Within r2SCAN meta-GGA, MgZn<sub>5</sub>SeTe<sub>5</sub> (P3m1) is found to have a mean electron mass of 0.13 electron masses.
Within DFT (PBEsol), Cd<sub>2</sub>Mg<sub>4</sub>S<sub>3</sub>Se<sub>3</sub> (P3m1) is found to have a lowest optical phonon at the zone centre (negative if imaginary) of 25.51 cm⁻¹.